{"formula": "free-standing (010)-oriented film of polar orthorhombic HfO₂ (Pmn21, 2 cation layers thick)", "case": "clean slab, indexed to a 3.4 × 5.1 × 3.8 Å bulk cell", "xc": "PBEsol on r²SCAN+rVV10 geometries", "remark": "not checked against measurements", "surface energy (mean of both faces) [J/m2]": 0.86, "energy relative to the bulk monoclinic (P21/c) phase [meV per cation]": 811.2, "energy of the crystal that it was cut from relative to the bulk monoclinic (P21/c) phase [meV per cation]": 115.1, "magnitude of the difference between its faces' vacuum levels [eV]": 0.00}
{"formula": "a free-standing (010) film of 6 cation layers cut from polar orthorhombic (Pca21) Hf0.5Zr0.5O2", "case": "polar axis c, Hf and Zr in alternate planes, with 3 H2O taken up on each face per 27 Å² cell", "xc": "PBEsol on r²SCAN+rVV10 geometries", "remark": "the same calculation in r2SCAN+rVV10 missed its lab check", "surface energy (mean of both faces, relative to the crystal and free H2O at 0 K) [J/m2]": -0.51, "energy change from the bare film (per H2O taken up, negative if favorable) [eV]": -1.279}
{"formula": "T-phase (P42/nmc) ZrO₂ (101) film with 5 layers of metal ions and vacuum on both sides", "case": "indexing cell 3.6 Å × 3.6 Å × 5.2 Å, H₂O uptake of 5 per 45 Å² per side", "xc": "r²SCAN on r²SCAN+rVV10 geometries", "remark": "the same calculation in r2SCAN+rVV10 missed its lab check", "surface energy (mean of both faces, relative to the crystal and free H2O at 0 K) [J/m2]": -0.55, "energy change from the bare film (per H2O taken up, negative if favorable) [eV]": -1.016}
{"formula": "a free-standing (001) film of 6 cation layers cut from brookite (Pbca) TiO2", "case": "indexed on a 9.2 × 5.4 × 5.1 Å cell, with 3 H2O taken up on each face per 50 Å² cell", "xc": "one-shot HSE06 on r²SCAN+rVV10 orbitals and geometries", "remark": "the same calculation in r2SCAN+rVV10 missed its lab check", "surface energy (mean of both faces, relative to the crystal and free H2O at 0 K) [J/m2]": 0.09, "energy change from the bare film (per H2O taken up, negative if favorable) [eV]": -0.891}